Q: What does GGA-PBEsol give for Ba4Mg4Al3Ga (space group I4mm)?
A: The DOS within ~0.4 eV of EF is 0.779 states/eV per atom and the ΔE_mix vs. P4/nmm BaMgGa and P4/nmm BaMgAl is 0.782 meV per atom.

Task: estimate the r²SCAN+D3(BJ)-ATM result for Cs₃H₂F (001) (space group No. 71) (6.5 Å film).
Answer: ionization potential 3.0 eV

Task: estimate the r²SCAN result for VW3O8 (space group Immm).
Answer: DOS within ~0.4 eV of EF 0.315 states/eV per atom, spin polarization P close to the Fermi level -21.76 %, highest spin magnetic moment among all atomic sites 1.786 Bohr magnetons and ΔE_mix vs. P42/mnm VO₂ and P42/mnm WO₂ -61.80 meV per atom

Task: estimate the HISS+SOC result for RaCd₂Sb₂ (11-20) (space group No. 164) (12.0 Å film).
Answer: calculated Eg (direct) 0.947 eV

Q: What does AM05 give for a neutral vacant Ni site (Va_Ni) (site 1 of 3) in La₂Ni₄GeSi₃ (space group No. 115) (30-atom cell, from the pure elements) (remark: doubtful: it includes the strain energy of another functional's geometry)?
A: The defect formation enthalpy ΔHf is 1.9 eV.

Task: estimate the r²SCAN result for a Mn substitutional on Ta (Mn_Ta) (site 2 of 2) in TaZn₃ (space group No. 194) (1 in 12).
Answer: unit-cell edge length a 5.510 angstrom, unit cell dimension c 8.895 angstrom, mean dopant–neighbour distance over the 12 closest atoms 2.708 angstrom and lattice volume change on a per-atom basis -0.349 %

Task: estimate the HSE result for Ti₂V₄W₃ (space group No. 164).
Answer: DOS within ~0.2 eV of EF 1.156 states/eV per atom

Q: What does HSE give for a K substitutional on Sr (K_Sr) (site 2 of 2) in BaSr₂Cu (space group No. 160) (1 in 14)?
A: The DOS within ~0.4 eV of EF is 0.884 states/eV per atom.

Task: estimate the GGA-PBEsol result for SrRh₂Bi₂ (space group No. 11).
Answer: enthalpy of formation -0.4 eV per atom

Task: estimate the HSE result for a Sb substitutional on Cd (Sb_Cd) (site 1 of 3) in ordered Cd₀.₇₅Zn₀.₂₅Se (space group No. 6) (1 in 12).
Answer: calculated largest eigenvalue gap in the neighborhood of the Fermi level 1.526 eV and calculated energy gap between occupied and unoccupied states 0.000 eV

Q: What does r²SCAN give for Si substituting for B (site 4 of 5) in In2B5N7 (space group Cm) (1 in 15) (remark: doubtful)?
A: The substitution energy is 0.2 eV.

Task: estimate the r²SCAN result for a neutral vacant O site (Va_O) in a sheet of ScOBr (24-atom cell, from the pure elements).
Answer: defect formation enthalpy ΔHf 6.9 eV

Q: What does LDA give for a neutral Zr interstitial (Zrᵢ) in HfZrCS (space group No. 186) (32-atom cell)?
A: The DOS within ~0.4 eV of EF is 0.328 states/eV per atom.

Task: estimate the GGA-PBEsol result for CoPt₂Pd (110) (space group No. 123) (3.8 Å film).
Answer: magnetic moment 0.8 μB/atom

Task: estimate the HSE result for a neutral Cu vacancy (10-fold site) in SrCu12 (space group C2/m) (26-atom cell).
Answer: DOS within ~0.4 eV of EF 0.249 states/eV per atom

Q: What does ωB97X give for Fr₃Cu₃As₂ (space group No. 166)?
A: The calculated largest eigenvalue gap in the neighborhood of the Fermi level is 6.143 eV and the calculated energy gap between occupied and unoccupied states is 6.143 eV.